Calculated properties

We ran r²SCAN+rVV10 on ordered Mg0.5Zn0.5Te0.5S0.5 (R3m, no. 160) and found that its calculated density is 4.06 g/cm^3, its E_compound − E_competing phases is 80 meV atom⁻¹ and its cohesive energy Ec is 3.31 eV atom⁻¹.
When Pt5InP (P4/mmm) is calculated with r2SCAN, the calculated density is 16.88 g/cm^3, the E_compound − E_competing phases is -26 meV atom⁻¹, the cohesive energy Ec is 5.39 eV atom⁻¹ and the electronic DOS g(EF) is 0.18 per eV per atom.
When MgAu2Ga2 (Pmmn, no. 59) is calculated with r²SCAN+rVV10, the calculated density is 10.22 g/cm^3, the cohesive energy Ec is 3.44 eV atom⁻¹ and the electronic DOS g(EF) is 0.259 per eV per atom.
Experimentally, Cu2CdSnSe4 (I-42m) has a density of 5.76 g/cm³ (tetragonal). We ran r2SCAN on stannite Cu2CdSnSe4 (I-42m) and found that its calculated density is 5.70 g/cm^3, its E_compound − E_competing phases is 7 meV atom⁻¹, its cohesive energy Ec is 3.23 eV atom⁻¹ and its electronic DOS g(EF) is 0.00 per eV per atom.
When Sc2ZrCd (P4/mmm, no. 123) is calculated with r2SCAN, the calculated density is 5.33 g/cm^3, the E_compound − E_competing phases is 10 meV atom⁻¹, the cohesive energy Ec is 3.87 eV atom⁻¹ and the electronic DOS g(EF) is 0.99 per eV per atom.
When TaGa2 (Cmcm, no. 63) is calculated with optB86b-vdW, the calculated density is 11.00 g/cm^3, the E_compound − E_competing phases is 21 meV atom⁻¹ and the electronic DOS g(EF) is 0.35 per eV per atom.
When V7Co (Im-3m) is calculated with r2SCAN, the calculated density is 6.74 g/cm^3, the E_compound − E_competing phases is 23 meV atom⁻¹, the cohesive energy Ec is 4.74 eV atom⁻¹ and the electronic DOS g(EF) is 1.05 per eV per atom.
We ran r2SCAN on Y3P2Se (P-3m1, no. 164) and found that its calculated density is 4.85 g/cm^3, its E_compound − E_competing phases is -5 meV atom⁻¹, its cohesive energy Ec is 5.63 eV atom⁻¹ and its electronic DOS g(EF) is 0.21 per eV per atom.
We ran r2SCAN on Ti3Re2Pd (P4/mmm, no. 123) and found that its calculated density is 11.32 g/cm^3, its E_compound − E_competing phases is -13 meV atom⁻¹, its cohesive energy Ec is 6.10 eV atom⁻¹ and its electronic DOS g(EF) is 0.38 per eV per atom.
We ran r2SCAN on Mg5Pd2In4 (Pbam, no. 55) and found that its calculated density is 5.93 g/cm^3, its E_compound − E_competing phases is -9 meV atom⁻¹, its cohesive energy Ec is 2.78 eV atom⁻¹ and its electronic DOS g(EF) is 0.31 per eV per atom.
We ran r2SCAN on Ir2HfSi (Pnma) and found that its calculated density is 15.97 g/cm^3, its E_compound − E_competing phases is 38 meV atom⁻¹, its cohesive energy Ec is 7.30 eV atom⁻¹ and its electronic DOS g(EF) is 0.54 per eV per atom.
When LiGdO2 (Pnma, no. 62) is calculated with r2SCAN, the calculated density is 6.30 g/cm^3, the E_compound − E_competing phases is -1 meV atom⁻¹ and the cohesive energy Ec is 5.89 eV atom⁻¹.
We ran r2SCAN on PdIrO4 (P2/m, no. 10) and found that its calculated density is 9.39 g/cm^3, its E_compound − E_competing phases is -20 meV atom⁻¹, its cohesive energy Ec is 4.48 eV atom⁻¹ and its electronic DOS g(EF) is 0.12 per eV per atom.
When Sr3GeO (Pnma) is calculated with r2SCAN, the calculated density is 4.53 g/cm^3, the E_compound − E_competing phases is -17 meV atom⁻¹ and the cohesive energy Ec is 4.02 eV atom⁻¹.
When HgIn2O4 (Fd-3m, no. 227) is calculated with r2SCAN, the calculated density is 8.22 g/cm^3, the E_compound − E_competing phases is 23 meV atom⁻¹ and the cohesive energy Ec is 3.79 eV atom⁻¹.
When Bi2MnPdO6 (C2/c, no. 15) is calculated with r²SCAN+U, the calculated density is 8.96 g/cm^3 and the E_compound − E_competing phases is 106 meV atom⁻¹.